Computed values

[rev-vdW-DF2] the reaction CHCCCHCHC* → CCHCHC* + CHC* on Rh(211) precovered with 5.6 O per nm², 1.07 nm² cell (remark: the layer rearranges into a higher form than its reference, and a lower one may exist; the search may have missed a lower arrangement of the layer): C–C separation in the transition state of the bond undergoing scission = 1.93 Å, imaginary frequency of the transition state (magnitude, rigid slab) = 101 cm^-1, transition-state net Bader charge of the adsorbate = -0.88 e, ZPE difference between transition state and initial state = -0.08 eV
[rev-vdW-DF2] the reaction CH3CH* → CH3* + CH* on Al-terminated Ni2Al3(10-11): C–C separation in the transition state of the bond undergoing scission = 2.02 Å, imaginary frequency of the transition state (magnitude, rigid slab) = 618 cm^-1, transition-state net Bader charge of the adsorbate = -1.89 e, ZPE difference between transition state and initial state = -0.11 eV
[rev-vdW-DF2] dissociation step *CH2C(CH)CH2 → *CH2CCH + *CH2 on the (100) facet of HfN terminated by both Hf and N: C–C separation in the transition state of the bond undergoing scission = 2.24 Å, imaginary frequency of the transition state (magnitude, rigid slab) = 363 cm^-1, transition-state net Bader charge of the adsorbate = -1.79 e, ZPE difference between transition state and initial state = -0.09 eV
[rev-vdW-DF2] CHC* → CH* + C* step on the mixed Mo/Si-terminated (110) surface of tetragonal MoSi2: C–C separation in the transition state of the bond undergoing scission = 1.96 Å, imaginary frequency of the transition state (magnitude, rigid slab) = 389 cm^-1, transition-state net Bader charge of the adsorbate = -2.87 e, ZPE difference between transition state and initial state = -0.04 eV